Computed values

Q: What does PBEsol ΔSCF on r2SCAN+rVV10 geometries give for a surface Co atom (bonded to 9 Co, and to Cl of the adsorbate; 0.1 Å above the adsorbate-free surface's top heavy atom; one of 3 alike) beside reacted HCl (split into Cl (on Co) and H (on Co)) on Co(0001) (clean surface) (adsorbed at an areal density of 1.19/nm²) (remark: other products may be lower; about the mean of a spin-split line)?
A: The core-level Co 2p3/2 binding-energy shift (relative to the substrate's own line) is -0.20 eV.

Q: What does RPBE ΔSCF on r2SCAN+rVV10 geometries give for a surface Co atom (bonded to H and 7 Si, and to Al of the adsorbate; 0.4 Å below the adsorbate-free surface's top heavy atom) beside reacted AlHMe2 (split into CH3Al (on Co and Si), H (on Co and Si) and CH3 (on Si)) on bare CoSi2(111), ending in a Si-Co-Si trilayer (coverage 0.91 per nm²) (remark: its lab check passed, but had no case like this; other products may be lower)?
A: The core-level Co 2p3/2 binding-energy shift (relative to the substrate's own line) is -0.04 eV.